DFT results

At the r2SCAN with semicore states level, an In atom (bonded to 6 O at 2.05 to 2.40 Å) in amorphous indium-gallium oxide (1:2 In:Ga) (quenched sample no. 8, free of defects) (remark: such values missed their lab check, which had only other elements; a learned potential made the glass) shows a C_Q (e²qQ/h) of ¹¹⁵In of -308 MHz. According to DFT (r2SCAN), an In atom (bonded to 5 O; 2.09 Å from the defect) at an O vacancy (charge +2; the missing O was bonded to 1 In and 2 Zn; nearest metals Zn at 2.0 Å, In at 2.1 Å, Zn at 2.4 Å, Zn at 3.4 Å and Zn at 3.4 Å) in amorphous indium-zinc oxide (1:1 In:Zn) (remark: such values missed their lab check, which had only other elements; a learned potential made the glass; includes a lasting rearrangement of the glass) has a C_Q (e²qQ/h) of ¹¹⁵In of -202 MHz and an electric-field-gradient (EFG) asymmetry η of 0.68. At the LAK on r2SCAN geometries level, an In atom (bonded to 5 O; 3.73 Å from the defect) at an O vacancy holding one H (charge -1; as H on metal; the missing O was bonded to 3 In and 1 Zn; nearest metals Zn at 2.1 Å, In at 2.3 Å, In at 2.5 Å, In at 2.5 Å and In at 2.8 Å) in low-density amorphous structure of InGaZnO4 at 5.53 grams per cubic centimetre (remark: such values missed their lab check, which had only other elements; a learned potential made the glass; it may ionize in a larger cell; metals trap two of the electrons, and in HSE06 such forms are almost never as stable as charge +1) shows a C_Q (e²qQ/h) of ¹¹⁵In of 113 MHz. According to LAK on r2SCAN geometries, an In atom (bonded to 6 O; to 5 O without the defect; 3.30 Å from the defect) at an O vacancy holding one H (charge +1; as H on metal; the missing O was bonded to 4 In; nearest metals In at 2.0 Å, In at 2.3 Å, In at 2.4 Å, In at 2.5 Å and In at 3.3 Å) in amorphous indium-gallium oxide (2:1 In:Ga) (remark: such values missed their lab check, which had only other elements; a learned potential made the glass; includes a lasting rearrangement of the glass) has a C_Q (e²qQ/h) of ¹¹⁵In of -219 MHz. According to LAK on r2SCAN geometries, an In atom (with a share of the trapped electrons; neighbours O at 2.14, 2.27, 2.34 and 2.42 Å; nearest metal Zn at 2.84 Å; 1.57 Å from the defect) at an O vacancy with one H 2.5 Å away (charge -1; as H on metal; the missing O was bonded to 2 In and 2 Zn; the metals nearest to the vacant site are In at 1.6 Å, In at 1.9 Å, In at 2.5 Å, Zn at 2.5 Å and Zn at 2.8 Å) in amorphous oxide with a metal composition of In:Ga:Zn = 5:1:6 (remark: such values missed their lab check, which had only other elements; a learned potential made the glass; it may ionize in a larger cell; metals trap two of the electrons, and in HSE06 such forms are almost never as stable as charge +1; includes a lasting rearrangement of the glass) has a C_Q (e²qQ/h) of ¹¹⁵In of -230 MHz and an electric-field-gradient (EFG) asymmetry η of 0.73. According to LAK on r2SCAN geometries, an In atom (bonded to 6 O; 3.61 Å from the defect) at an O vacancy (charge 0; the missing O was bonded to 2 In and 1 Zn; nearest metals Zn at 1.3 Å, In at 2.1 Å, In at 2.2 Å, Ga at 2.9 Å and Ga at 3.0 Å) in amorphous oxide with a metal composition of In:Ga:Zn = 2:1:3 (remark: such values missed their lab check, which had only other elements; a learned potential made the glass) has a C_Q (e²qQ/h) of ¹¹⁵In of -218 MHz. At the LAK on r2SCAN geometries level, an In atom (bonded to 5 O; to 6 O without the defect; 2.51 Å from the defect) at an O vacancy (charge +2; the missing O was bonded to 3 In and 2 Zn; nearest metals In at 2.3 Å, Zn at 2.5 Å, In at 2.5 Å, Zn at 2.5 Å and In at 2.6 Å) in amorphous In-Ga-Zn oxide (In:Ga:Zn = 4:1:1) (remark: such values missed their lab check, which had only other elements; a learned potential made the glass; includes a lasting rearrangement of the glass) shows a C_Q (e²qQ/h) of ¹¹⁵In of 183 MHz. At the LAK on r2SCAN geometries level, an In atom (bonded to 4 O at 2.04 to 2.08 Å) in amorphous indium-zinc oxide (1:3 In:Zn) (quenched sample no. 5, free of defects) (remark: such values missed their lab check, which had only other elements; a learned potential made the glass) shows a C_Q (e²qQ/h) of ¹¹⁵In of -199 MHz. At the HSE06 on r2SCAN geometries level, an In atom (bonded to 5 O; 3.89 Å from the defect) at an O vacancy holding two H (charge 0; as two H on metals; the missing O was bonded to 1 In, 1 Ga and 2 Zn; nearest metals Ga at 1.6 Å, Zn at 1.9 Å, In at 2.5 Å, Zn at 2.7 Å and Zn at 3.4 Å) in amorphous oxide with a metal composition of In:Ga:Zn = 4:2:3 (remark: such values missed their lab check, which had only other elements; a learned potential made the glass) shows a C_Q (e²qQ/h) of ¹¹⁵In of 249 MHz. At the LAK on r2SCAN geometries level, an In atom (bonded to 6 O; to 5 O without the defect; 2.40 Å from the defect) at interstitial H (charge -1; as a hydroxyl; nearest metals Ga at 2.4 Å, In at 2.4 Å, In at 2.5 Å, In at 2.7 Å and In at 3.5 Å) in amorphous In-Ga oxide (In:Ga = 3:1) (remark: such values missed their lab check, which had only other elements; a learned potential made the glass; metals trap two of the electrons, and in HSE06 such forms are almost never as stable as charge +1; includes a lasting rearrangement of the glass) shows a C_Q (e²qQ/h) of ¹¹⁵In of 243 MHz. According to r2SCAN with semicore states, an In atom (bonded to 5 O at 2.03 to 2.28 Å) in amorphous indium-gallium oxide (1:5 In:Ga) (quenched sample no. 7, free of defects) (remark: such values missed their lab check, which had only other elements; a learned potential made the glass; the sign means little, as η is near 1) has a C_Q (e²qQ/h) of ¹¹⁵In of 320 MHz. According to LAK on r2SCAN geometries, an In atom (bonded to 5 O at 2.09 to 2.21 Å) in amorphous In-Zn oxide (In:Zn = 1:2) (defect-free, quenched sample 3) (remark: such values missed their lab check, which had only other elements; a learned potential made the glass) has a C_Q (e²qQ/h) of ¹¹⁵In of 210 MHz. At the LAK on r2SCAN geometries level, an In atom (bonded to 5 O at 2.04 to 2.19 Å) in amorphous In-Ga-Zn oxide (In:Ga:Zn = 10:1:1) (defect-free, quenched sample 5) (remark: such values missed their lab check, which had only other elements; a learned potential made the glass) shows a C_Q (e²qQ/h) of ¹¹⁵In of -158 MHz. At the HSE06 on r2SCAN geometries level, an In atom (bonded to 6 O; 3.85 Å from the defect) at an O vacancy holding two H (charge 0; as two H on metals; the missing O was bonded to 3 In; nearest metals In at 2.0 Å, In at 2.3 Å, In at 2.5 Å, Zn at 2.9 Å and In at 3.4 Å) in amorphous indium-zinc oxide (5:1 In:Zn) (remark: such values missed their lab check, which had only other elements; a learned potential made the glass; the sign means little, as η is near 1) shows a C_Q (e²qQ/h) of ¹¹⁵In of 197 MHz. At the LAK on r2SCAN geometries level, an In atom (neighbours O at 2.05, 2.16, 2.16, 2.19 and 2.25 Å; nearest metal In at 3.02 Å; 2.42 Å from the defect) at an O vacancy (charge +2; the missing O was bonded to 2 In and 2 Zn; nearest metals Zn at 2.0 Å, In at 2.2 Å, Zn at 2.3 Å, In at 2.4 Å and In at 3.6 Å) in amorphous In-Zn oxide (In:Zn = 2:1) (remark: such values missed their lab check, which had only other elements; a learned potential made the glass; includes a lasting rearrangement of the glass; the sign means little, as η is near 1) shows a C_Q (e²qQ/h) of ¹¹⁵In of -285 MHz and an electric-field-gradient (EFG) asymmetry η of 0.95. According to LAK on r2SCAN geometries, an In atom (with a share of the trapped electrons; neighbours O at 2.06, 2.14, 2.15, 2.24 and 2.28 Å; nearest metal In at 3.04 Å; 2.02 Å from the defect) at an O vacancy (charge 0; the missing O was bonded to 4 In; nearest metals In at 1.9 Å, In at 2.0 Å, In at 2.4 Å, In at 2.5 Å and In at 3.6 Å) in In2O3 with an amorphous structure (remark: such values missed their lab check, which had only other elements; a learned potential made the glass; it may ionize in a larger cell) has a C_Q (e²qQ/h) of ¹¹⁵In of -170 MHz and an electric-field-gradient (EFG) asymmetry η of 0.42.